Relaxed structures from a DFT study of the recoil ejection of HfF5 from the surface of a rearranged form of amorphous HfO2 with F, then modified (O replaced by 2 F: 5.0 per nm²)

They can include metastable forms, forms that only their symmetry keeps from distorting, and reference structures, such as a clean host or a free molecule. Many lattices were held, and may come from another functional. Learned potentials proposed many of the starting structures, and made any amorphous part.

A slab (20 F, 6 H, 28 Hf and 49 O atoms), relaxed in r2SCAN with the first 49 atoms held:
103
Lattice="11.0452 0 0 -0.3012 10.8186 0 0 0 26.7" pbc="T T F"
H 3.936 6.808 2
O 4.147 7.473 2.655
H 0.503 1.544 3.021
H 2.618 3.776 3.006
O 1.034 0.885 3.479
O 1.971 3.436 3.627
H 6.892 8.544 3.691
O 1.544 9.102 3.869
O 9.528 8.735 4.065
Hf 3.057 7.979 4.209
H 4.377 10.627 4.22
O 2.018 6.307 4.3
O 4.565 9.685 4.311
O 6.901 8.257 4.61
Hf -0.088 9.996 4.559
O 10.165 4.413 4.75
Hf 2.333 1.742 4.914
O 4.261 1.958 4.916
Hf 1.026 4.792 4.981
H 6.879 6.044 4.958
O 9.872 0.572 5.287
O 6.962 5.309 5.578
O 7.571 2.533 5.751
Hf 8.725 8.243 5.782
O 1.72 0.124 5.932
Hf 5.617 9.168 6.042
O 1.548 3.061 6.13
Hf 8.717 4.309 6.109
O 3.958 7.954 6.117
Hf 5.618 2.347 6.356
O 9.403 6.454 6.389
O 10.53 9.066 6.431
O 5.564 0.263 6.567
Hf 8.797 1.012 6.78
O 7.66 9.826 6.836
O 0.983 5.385 6.872
O 5.046 4.194 6.951
O 6.887 7.56 6.973
O 9.74 2.813 7.215
Hf 6.206 5.764 7.69
O 1.466 8.172 7.661
Hf 0.733 10.249 7.7
Hf -0.152 6.857 7.828
Hf 0.517 3.438 7.92
O 7.726 4.499 7.956
O 4.279 2.079 8.061
O 6.846 1.814 8.203
Hf 3.387 7.977 8.179
O 5.192 9.052 8.168
O 9.897 0.147 8.323
O 0.909 1.433 8.334
O 4.173 6.135 8.302
Hf 5.16 0.344 8.634
O 10.301 5.051 8.596
O 2.84 10.261 8.571
O 9.338 8.089 8.663
Hf 7.335 8.686 8.731
Hf 3.981 3.997 8.774
O 2.034 3.98 9.181
O 6.808 6.827 9.411
Hf 7.387 3.252 9.536
F 6.711 10.482 9.503
O 5.743 4.37 9.608
O 0.471 9.823 9.795
O 0.362 6.945 9.886
Hf 10.702 0.978 10.023
O 2.867 8.084 10.121
F 8.793 1.831 10.17
O 10.941 3.094 10.186
O 4.608 0.196 10.574
Hf 10.302 5.117 10.564
Hf 10.037 8.494 10.562
F 3.732 2.896 10.675
O 8.311 4.638 10.731
Hf 2.423 10.327 10.69
O 7.898 8.61 10.756
O 1.578 1.156 10.875
F 6.3 2.118 10.874
F 3.432 5.443 10.954
Hf 1.734 3.196 11.301
Hf 7.389 6.479 11.323
O 9.379 6.734 11.434
O 9.538 10.361 11.401
Hf 1.926 6.994 11.456
O 0.968 5.154 11.619
F 5.325 6.757 11.823
F 0.32 8.069 12.156
F 2.435 9.062 12.262
F 5.81 9.888 12.324
Hf 5.359 1.059 12.406
Hf 7.868 9.851 12.482
F 3.414 0.739 12.611
F 7.563 0.943 12.614
F 0.56 2.687 12.736
F 6.654 5.055 12.676
Hf 4.577 5.075 12.827
F 5.201 3.072 12.912
F 2.924 3.884 12.917
F 7.445 7.813 12.979
F 3.04 6.54 13.095
F 8.74 9.795 14.138
F 5.505 0.746 14.264
F 4.764 5.386 14.646
